{"formula": "indium gallium zinc oxide", "sg": "R3m", "case": "sodium at the zinc position, ordered model, charge -1, no free-carrier scattering, averaged over directions", "xc": "PBEsol (partly with r²SCAN force constants) + T-matrix and Boltzmann transport", "remark": "the same calculation in r2SCAN missed its lab check on dopants that give free carriers; the defect's scattering is probably a little low; the change in the bonds probably reaches beyond the atoms calculated; the real, disordered material conducts heat much less well", "defect concentration nd that lowers κL by 10% at 300 K [cm^-3]": 1.4e+20}
{"formula": "chlorinated monoclinic HfO2(-111), with 9.2 Cl per nm²", "case": "reaction HfH* + Cl* + H2(g) → HfH2* + HCl(g) at a top Hf atom (originally bonded to 4 O and 3 Cl), 1.31 nm² cell", "xc": "RPBE//r²SCAN+rVV10", "remark": "not checked against measurements; includes the strain of a crowded layer; may include a rearrangement of the surface", "ΔE_uptake of the ligand [eV]": -0.65}
{"formula": "vanadium disilicide", "sg": "P6222", "case": "glide on (0001) with slip vector 1/3[11-20], between atomic planes 2.11 Å apart", "xc": "PBEsol on r²SCAN geometries", "remark": "not checked against measurements", "unstable stacking fault energy γ_usf with relaxation only normal to the slip plane [mJ/m²]": 2197}
{"formula": "disilicon dinitride oxide", "sg": "Cmc21", "case": "silicon vacancy, net spin 0 μB at charge -2 and 1 μB at charge -3, in a metastable form at charge -3", "xc": "r2SCAN", "remark": "a lower electronic state was found; other motions may carry the capture; the carrier changes its orbital on the way; one vibration describes it poorly; such barriers missed their lab check, and real ones can be far lower", "Marcus barrier for hole capture in charge state -3 [eV]": 0.02}
{"formula": "dangling bond on an O atom bonded to three Hf, near the interface between amorphous HfO2 and 1L MoS2", "case": "2.0 Å into the amorphous HfO2 from interface 1", "xc": "HSE06+D3(BJ)", "remark": "one site in one model; the glass itself may hold the carrier; the carrier is trapped on other atoms nearby; this method missed its lab check", "vertical level above valence band of monolayer MoS2 (charge 0 to -1) [eV]": 1.82, "reorganisation energy released in charge state -1 after vertical charge transition from 0 [eV]": 1.52, "mass-weighted structural difference between the equilibrium geometries in charge states 0 and -1 [amu^½ Å]": 5.5}
{"formula": "gas-phase reaction BH3 + H2O → BH2(OH) + H2", "xc": "transition-state theory on CCSD(T)//PBE0-D3(BJ)", "remark": "not checked against measurements; the barrier from the reactants' complex may be much higher", "log10 of the reaction frequency per molecule (s⁻¹) in 100 Pa of co-reactant at 200 °C": -1.7, "log10 of the reaction frequency per molecule (s⁻¹) in 100 Pa of co-reactant at 300 °C": -0.9, "log10 of the reaction frequency per molecule (s⁻¹) in 100 Pa of co-reactant at 400 °C": -0.2}
{"formula": "wz-Al0.67Sc0.33N with a cation-site B concentration of 4.17%", "case": "stress-free, one quasi-random Al30Sc16B2N48 cell, single domain", "xc": "r²SCAN+rVV10", "clamped-ion piezoelectric stress constant e33 [C m⁻²]": -0.47, "relaxed-ion minus clamped-ion piezoelectric constant e33 [C m⁻²]": 3.31, "C33 (clamped-ion) [GPa]": 375}
{"formula": "Ti in place of one Nb atom 2.2 Å below the Nb(110) surface", "xc": "BEEF-vdW on rescaled rev-vdW-DF2 geometries", "remark": "the same calculation in rev-vdW-DF2 missed its lab check on pure metals", "substitution energy E_sub (Ti on the Nb site, elemental solid reference states) [eV]": 0.04, "ΔE_seg (this site minus the equivalent site at 4.6 Å depth) [eV]": -0.03}
{"formula": "the gas-phase reaction SnCl3(O2CH) → SnHCl3 + CO2", "xc": "PBE0-D3(BJ)", "remark": "not checked against measurements", "ΔH_rxn at 298 K [kJ/mol]": 15.4, "reaction entropy change at 298 K, 1 bar [J/(mol K)]": 143}
{"formula": "ruthenium", "sg": "P63/mmc", "case": "aluminum atoms randomly occupying ruthenium lattice sites, 6.2 per 100 lattice sites", "xc": "r²SCAN on PBEsol geometries", "approximate Ru share of the projected DOS at the Fermi level [%]": 100, "approximate Al share of the projected DOS at the Fermi level [%]": 0.0}
{"formula": "alpha-germanium telluride", "sg": "R3m", "case": "arsenic at an interstitial site, in the growth that favours it most, with chemical potentials relative to the elements of -0.05 eV for As", "xc": "r²SCAN+rVV10 with HSE06 band edges", "remark": "a lower state may be missing; the defect may not keep this charge in a larger cell; not checked against measurements", "defect formation energy of the +2 charge state for EF at the valence band edge [eV]": 2.46, "defect formation energy of the -2 charge state for EF at the valence band edge [eV]": 3.43, "defect formation energy of the -3 charge state for EF at the valence band edge [eV]": 4.40, "defect formation energy of the -4 charge state for EF at the valence band edge [eV]": 5.24, "defect formation energy of the -5 charge state for EF at the valence band edge [eV]": 6.19}
{"formula": "amorphous SiO2 with 4.1 OH per 100 Å² of surface", "case": "reaction O-H* + TaCl5 → O-TaCl4* + HCl, 1.45 nm² cell", "xc": "ωB97M-V//r²SCAN+rVV10", "remark": "r2SCAN+rVV10 missed its lab check on barriers; a lower path may exist; one patch of a glass that a learned potential made; the saddle may be that of another motion; the slab has a lower form", "activation barrier relative to the adsorbed state [eV]": 0.75, "apparent activation energy relative to the separated reactants [eV]": -0.50}
{"formula": "MoI on O-precovered Mo(110) (8.0 O/nm²)", "case": "1.12 nm² cell", "xc": "optB88-vdW//rev-vdW-DF2", "remark": "the same calculation in rev-vdW-DF2 missed its lab check on clean surfaces; the layer rearranges into a higher form than its reference, and a lower one may exist", "energy of formation from Mo(s), HI(g) and H2(g) [eV]": -0.54}
{"formula": "4H-SiC", "sg": "P63mc", "case": "Cd on Si's site, 4H polytype, hexagonal (h) Si site, charge -2, no free-carrier scattering, 1e20 defects/cm³", "xc": "PBEsol (partly with r²SCAN force constants) + T-matrix and Boltzmann transport", "remark": "the same calculation in r2SCAN missed its lab check on dopants that give free carriers; from a small supercell, whose images affect the defect strongly", "mean rate of pure mass-difference scattering of phonons by defects at 2 THz [ns⁻¹]": 0.97, "mean rate of pure mass-difference scattering of phonons by defects at 3 THz [ns⁻¹]": 7.7, "mean rate of pure mass-difference scattering of phonons by defects at 4 THz [ns⁻¹]": 56, "mean rate of pure mass-difference scattering of phonons by defects at 6 THz [ns⁻¹]": 270, "mean rate of pure mass-difference scattering of phonons by defects at 8 THz [ns⁻¹]": 72, "mean rate of pure mass-difference scattering of phonons by defects at 12 THz [ns⁻¹]": 61}
{"formula": "Pt", "sg": "Fm-3m", "case": "interstitial N, in the lowest form on its migration path", "xc": "PBEsol", "remark": "this method missed its lab check", "one third of the trace of the isotropic elastic dipole tensor, Tr(P)/3 (positive if the defect expands the lattice) [eV]": 19.4}
{"formula": "aqueous equilibrium [Zr(HPO4)(OH)2(H2O)3] + H3PO4 + H2O ⇌ [Zr(HPO4)(H2PO4)(OH)(H2O)5]", "case": "ligand, in any protonation state: phosphate", "xc": "r²SCAN-D4/SMD//B3LYP-D4 with 12 explicit outer waters", "remark": "not checked against measurements, and ωB97M-V/SMD's mean absolute error on binding constants is 1.8 log units", "log Keq at 25 °C": 4.2}
{"formula": "LaNi2Ge2", "sg": "I4/mmm", "case": "r2SCAN structure", "xc": "r2SCAN", "average Fermi velocity [×10⁵ m/s]": 4.89}
{"formula": "O/Cu(100) with 23.7 O atoms nm⁻² adsorbed on the originally clean surface", "case": "1.01 nm² cell", "xc": "rev-vdW-DF2//r²SCAN+rVV10", "remark": "a rebuilt layer, which a real surface needn't reach; its electronic state is in doubt; r2SCAN+rVV10 missed its lab check on level shifts; r2SCAN+rVV10's magnetism here may be an artefact", "E_vac − EF [eV]": 5.85, "work function shift with respect to the unmodified surface [eV]": 1.09}
{"formula": "aqueous cleavage of the Hf-O bond of Hf(OH)3-OAl(OH)2(H2O) (a cluster model of doped or mixed HfO2) by OH⁻", "case": "3 further explicit waters, etchant at 1 mol/L, hydrolysis", "xc": "LC-ωPBE-D3(BJ)/SMD//B3LYP-D4", "remark": "this method missed its lab check; the metal has fewer neighbors than in many solids, so may react far more easily than its film; the metal may hold too few waters; ωB97M-V's barriers on metals are below measured ones; forms with a further bridge, which can be much lower, were left out", "ΔG‡(25 °C, largest rise from reactants or any earlier minimum) [kJ/mol]": 45.8, "lg(k/s⁻¹) per bond from Eyring theory at 25 °C and c(etchant) = 1 mol/L": 4.8}
{"formula": "amorphous In-Ga-Zn oxide (In:Ga:Zn = 3:1:1)", "case": "Ga atom (bonded to 4 O; to 5 O without the defect; 2.96 Å from the defect) at interstitial H (charge +1; as a hydroxyl; nearest metals Ga at 2.4 Å, Zn at 2.7 Å, Zn at 2.8 Å, Zn at 2.9 Å and Ga at 3.0 Å)", "xc": "LAK on r²SCAN geometries", "remark": "such values missed their lab check; a learned potential made the glass", "⁷¹Ga QCC (C_Q) [MHz]": 25.5}
{"formula": "the aqueous cleavage of the Y-O bond of Y(OH)2(H2O)-OSi(OH)3 (a cluster model of a silicate of Y) by water", "case": "3 further explicit waters, in pure water, hydrolysis", "xc": "ωB97M-V/SMD//B3LYP-D4", "remark": "this method missed its lab check; includes the metal's uptake of water; the metal may hold too few waters; forms with a further bridge, which can be much lower, were left out", "ΔE_elec of the reactant complex vs. separated reactants [kJ/mol]": -105.0, "ΔE‡ for Y–O cleavage relative to separated reactants [kJ/mol]": -65.3, "electronic energy of the exit-channel complex relative to the separated-reactant asymptote [kJ/mol]": -78.9}
{"formula": "Mn(CO)3⁺ formation from gaseous MnH(CO)3⁺ by neutral loss of H", "xc": "ωB97M-V//ωB97X-D3(BJ)", "remark": "not checked against measurements; a ground state's spin is unsure", "dissociation energy (T = 0 K) [eV]": 2.11}
{"formula": "dissociative electron attachment to gas-phase GaHFCl yielding H⁻ and GaFCl", "xc": "B2GP-PLYP-D3(BJ)//ωB97X-D3(BJ)", "remark": "not checked against measurements", "0 K thermochemical threshold energy [eV]": 2.75}
{"formula": "wz-Ga0.75Sc0.25N with a cation-site Y concentration of 16.7%", "case": "stress-free, one quasi-random Ga28Sc12Y8N48 cell", "xc": "r2SCAN", "remark": "the same calculation in HSE06 missed its lab check", "calculated band gap (counting any defect levels) [eV]": 2.6}